compound & system & theory & remark & result \\
\hline
polar orthorhombic (Pca21) ZrO2 with La on 6.25% of the cation sites and compensating vacancies on 1.56% of the O sites & (111) film at 0% biaxial strain, one quasi-random Zr30La2O63 cell & r²SCAN+rVV10 & - & cell volume per cation 34.59 Å^3; mean polar displacement of the anions from their fluorite sites 0.275 Å; mean in-plane stress (tensile positive) 0.2 GPa \\
regular Ge–Ge bond near the Ge(001)/GeO2 interface & 1.1 Å into the Ge from interface 1, total charge 0, reaction: Ge-Ge + H2 → Ge-H + H-Ge & r²SCAN + transition-state theory with a kT/h prefactor & one path at one site in one model; the reactants have a lower arrangement; not checked against measurements & log10 of the forward rate constant (s⁻¹) from the ZPE-corrected barrier at 125 °C -12.8; log10 of the forward rate constant (s⁻¹) from the ZPE-corrected barrier at 400 °C -2.0 \\
gas-phase dissociative ionization e⁻ + SnHEt2 → SnHEt + C2H5⁺ + 2 e⁻ & - & CCSD(T)//ωB97X-D3(BJ) & not checked against measurements & minimum energy thermochemically required for the reaction at 0 K 9.64 eV \\
Cu substituting for Al at the Σ3 (111)[1-10] symmetric tilt grain boundary in CsCl-type NiAl & 1.76 solute atoms/nm² & r²SCAN & the solute's site lies off the boundary plane & nearest-neighbour Cu–Ni spacing (minimum) 2.37 Å; nearest-neighbour Cu–Al spacing (minimum) 2.75 Å; Bader charge on the copper solute -0.13 e; GB expansion along the plane normal, referenced to the clean GB -0.01 Å \\
reaction Ti(N(CH3)2)2(NH2)(Cp)* → Ti(N(CH3)2)2Cp(NH)* + H* on N/Ti-terminated TiN(100) & - & rev-vdW-DF2 & this method puts whole depositions too far uphill & surface reaction energy ΔE, each adsorbate in its own cell 0.43 eV \\
amorphous oxide of Ga and Zn in the atomic ratio 2:1 & O atom (bonded to 2 Ga and 2 Zn at 1.83 to 2.49 Å), no defects, quench #2 & r²SCAN with semicore states & such values missed their lab check; a learned potential made the glass & ¹⁷O QCC (C_Q) -3.96 MHz \\
a shorted capacitor of wurtzite Al0.67Sc0.33N (0001) between Al(111) electrodes & 8 cation planes thick, ordered alloy with zigzag chains of the rarer cation, fcc Al strained to fit the film, abrupt single-domain model, with 1/3 H added for each outermost cation at its top interface, polarized away from the top interface, planes counted from the interface that the polarization points away from & r²SCAN+rVV10 & not checked against measurements; an electrode reconstructed & avg. cation Bader charge, cation plane no. 1 2.22 e; avg. cation Bader charge, cation plane no. 2 2.23 e; avg. cation Bader charge, cation plane no. 3 2.23 e; avg. cation Bader charge, cation plane no. 4 2.23 e; avg. cation Bader charge, cation plane no. 5 2.23 e; avg. cation Bader charge, cation plane no. 6 2.23 e \\
amorphous HfO2 with 6.7 OH per nm² & H2O adsorbed on a full inhibitor layer of methoxytrimethylsilane (bound by SiMe3(OMe) + H* → SiC3H9* + CH4O; 2.5 per nm²), 1.19 nm² cell, gas at 10 Pa & transition-state theory on HSE06-D3(BJ)//r²SCAN+rVV10 & r2SCAN+rVV10 missed its lab check on layers' densities and losses; one patch of a glass that a learned potential made & log10 θ_mol,eq (fractional, non-reactive) at 250 °C -4.3 \\